First-principles data

Q: What does PBE0-D3(BJ)//ωB97X-D3(BJ) give for the gas-phase dissociative electron attachment e⁻ + ZnCl(OSiH3) → ZnCl⁻ + SiH3O (remark: not checked against measurements)?
A: The 0 K thermochemical threshold energy is 2.11 eV.

Q: What does rev-vdW-DF2 give for TiH(NH2)Cl/TiN(100) with mixed N/Ti termination?
A: The shortest adsorbate-to-substrate Ti–N bond distance is 1.92 Å, the shortest bond between an Ti atom of the adsorbate and an Ti atom of the surface is 2.91 Å, the shortest adsorbate-to-substrate Cl–Ti bond distance is 2.72 Å, the shortest adsorbate-to-substrate H–Ti bond distance is 1.92 Å, the shortest adsorbate-to-substrate N–Ti bond distance is 2.25 Å and the d(Ti–Cl) in the adsorbate is 2.32 Å.

Q: What does ωB97M-V//PBE0-D3(BJ) give for the gas-phase reaction BCl2(NH2) → BCl(NH2) + Cl (remark: not checked against measurements)?
A: The bond dissociation enthalpy, ΔH_298 is 513.3 kJ/mol, the reaction Gibbs energy, Δ_rG, at T = 298 K and p = 1 bar is 471 kJ/mol, the reaction Gibbs energy, Δ_rG, at T = 500 K and p = 1 bar is 442 kJ/mol and the reaction Gibbs energy, Δ_rG, at T = 700 K and p = 1 bar is 413 kJ/mol.

Task: estimate the DFT (r2SCAN) result for Pb substituting for In (PbIn) in cubic indium(III) phosphide (space group F-43m, No. 216) (q = +1).
Answer: isotropic on-site force constant of Pb 9.4 eV/Å²

Task: estimate the ωB97M-V//ωB97X-D3(BJ) result for the gas-phase dissociative ionization e⁻ + ZnMe(OCH2CF3) → ZnMe + OCH2CF3⁺ (rearranged) + 2 e⁻ (remark: not checked against measurements).
Answer: 0 K thermochemical threshold energy 11.78 eV

Task: estimate the PBE0-D3(BJ)//ωB97X-D3(BJ) result for the reaction B(SiH3)2(g) → B(SiH3)(g) + SiH3(g) (remark: not checked against measurements; a structure keeps a stray imaginary mode).
Answer: dissociation energy at 0 K 3.53 eV

Q: What does DFT (r2SCAN) give for the (111) face of niobium monocarbide (NbC) (space group Fm-3m, No. 225) (asymmetric C/Nb-terminated (1×1) slab, 15.5 Å thick, cut across a 1.29 Å interlayer gap and relaxed)?
A: The work function (on the side cut with C outermost) is 7.2 eV and the work function (on the side cut with Nb outermost) is 4.5 eV.

Task: estimate the ωB97M-V//ωB97X-D3(BJ) result for the dissociative attachment process e + BiF5 → F⁻ + BiF4 in the gas phase (remark: not checked against measurements; unsure, as CCSD(T) disagrees).
Answer: 0 K thermochemical threshold energy -0.82 eV